{"compound": "AlZrSc6", "space_group": "Cmmm, No. 65", "method": "r2SCAN", "electron population outside the atomic regions per formula unit": 0.11}
{"compound": "AgRhSc4", "space_group": "F-43m, No. 216", "method": "r2SCAN", "electron population outside the atomic regions per formula unit": 0.31}
{"compound": "Sc7Zr2", "space_group": "Cmcm", "method": "r2SCAN", "electron population outside the atomic regions per formula unit": 0.41}
{"compound": "Th6Mn23-type Fe23Yb6", "method": "r2SCAN", "electron population outside the atomic regions per formula unit": 0.03}
{"compound": "Y8PdS3", "space_group": "P63mc", "method": "r2SCAN+rVV10", "electron population outside the atomic regions per formula unit": 0.17}